Calculated properties

At the PET-OMat-S (machine-learned potential) level, Ta substituting for Hf in HfGeO4 (space group C2/c) (1 in 4) shows a ΔE$_{sub}$ of 3.13 eV. At the r2SCAN+D3(BJ)-ATM level, ZnAl$_3$ (110) (space group P4/mmm, tetragonal) (film 4.0 angstroms in thickness) (remark: doubtful) shows a near-Fermi-level density of states (DOS, window half-width ≈ 0.2 eV) of 0.393 states/eV per atom. At the HISS level, YbFe$_2$Ge$_2$ (100) (space group I4/mmm, tetragonal) (film 3.9 angstroms in thickness) shows a WF of 4.37 eV. According to optPBE-vdW, SrYIr$_4$ (space group F$\bar{4}$3m, cubic) has a near-Fermi-level density of states (DOS, window half-width ≈ 0.4 eV) of 0.814 states/eV per atom. According to DFT-PBEsol, SnPbGe5Se5Te2 (space group Imm2) has a volume per atom of 24.9 Å³ per atom. At the DFT (LDA) level, Ti$_3$Ir$_2$CuGaAl$_2$ (010) (space group Amm2, orthorhombic) (film 18.6 angstroms in thickness) shows a calculated band gap E$_g$ of 0.00 eV. At the rVV10 level, a sheet of AgP2VS6 (space group P2/c) (1 layer) (remark: not the ground state) shows a total magnetic moment per atom of 0.20 μB per atom. According to DFT-r2SCAN, Cu$_{Cd}$ in Mg$_2$CdZnS$_4$ (space group I$\bar{4}$2m, tetragonal) (sublattice concentration 1/4) has an a of 5.674 Å, a unit-cell parameter c of 10.94 Å, an average nearest-neighbor distance at the 4-coordinate dopant site of 2.335 Å and a change in average atomic volume of -2.039 %. According to DFT-HSE06, neutral V$_{F}$ (site 1 of 6) in a sheet of ZnBi$_2$F$_{12}$ (30-atom supercell) (remark: doubtful: a missing or small moment may come from starting with too little spin, or none) has a WF of 8.42 eV. At the DFT-r2SCAN level, Ti$_{Y}$ in YNi$_3$Zn$_2$ (space group Cmmm, orthorhombic) (sublattice concentration 1/6) shows a near-Fermi-level density of states (DOS, window half-width ≈ 0.4 eV) of 0.636 states/eV per atom. At the DFT-r2SCAN level, neutral v$_{O}$ (next to 1 Mo and 1 Nb) in VNbMo$_2$O$_{10}$ (space group P4mm, tetragonal) (28-atom supercell) shows an avg. 1NN radial relaxation around the defect (+ outward, − inward) of -0.052 Å and a maximum change in position of a host atom of 0.795 Å. At the MACE-MPA-0 (machine-learned potential) level, Ni$_7$Li$_5$ (space group Pmm2, orthorhombic) shows an E$_{form}$ of 0.01 eV atom⁻¹. According to DFT-PBEsol, HfTaNb$_2$C$_4$ (11$\bar{2}$0) (space group R3m, rhombohedral) (film 4.8 angstroms in thickness) has a near-Fermi-level density of states (DOS, window half-width ≈ 0.2 eV) of 0.611 states/eV per atom. According to DFT-PBEsol, SrAu$_4$Sn (space group F$\bar{4}$3m, cubic) has a calculated energy separation between the highest filled and lowest empty states of 0.000 eV. At the DFT-PBEsol level, MnSiGe (space group Fmm2, orthorhombic) shows a mixing enthalpy with respect to I4/mmm MnSi$_2$ and I4/mmm MnGe$_2$ of 38.75 meV per atom. According to HSE03+SOC, CsRbIn$_2$O$_2$ (010) (space group Cm, monoclinic) (film 7.1 angstroms in thickness) (remark: doubtful: the cells may differ in a second way, such as a distortion that only some of them made, so their differences needn't come from the stated change) has a calculated band gap E$_g$ of 1.44 eV. According to DFT-r2SCAN, VN (space group I41md) has an E$_{form}$ of -1.33 eV atom⁻¹. In experiments on VN (Fm-3m), the formation enthalpy is -217.2 kJ/mol, or -1.126 eV/atom (298 K). According to DFT-PBEsol, Ba$_3$Al$_2$Bi$_4$ (space group C2/m, monoclinic) has a volume per atom of 34.9 Å³ per atom. At the HSE03 level, a sheet of ZrGeSSe3 (space group Cmc21) (2 layers) shows a calculated band gap E$_g$ of 1.38 eV. At the BEEF-vdW level, Ni$_2$RhAl$_4$ (space group I4/mmm, tetragonal) shows a near-Fermi-level density of states (DOS, window half-width ≈ 0.4 eV) of 0.803 states/eV per atom. According to DFT-r2SCAN, neutral V$_{N}$ (site 4 of 8) in InAl$_3$N$_4$ (space group Pm, monoclinic) (32-atom cell, chemical potentials of the pure elements) has an E$_{form}$ of 3.73 eV. At the DFT-r2SCAN level, F substituting for O (2-fold site) in BaVO3Cl (space group Pnma) (1 in 24) shows a calculated energy separation between the highest filled and lowest empty states of 0.619 eV. According to optB88-vdW, Ni$_6$AuIn$_3$Sn$_2$ (space group Pmm2, orthorhombic) has a near-Fermi-level density of states (DOS, window half-width ≈ 0.4 eV) of 0.621 states/eV per atom. According to DFT-HSE06, CaCd$_2$TeO$_6$ (space group R3, rhombohedral) has a volume per atom of 13.2 Å³ per atom.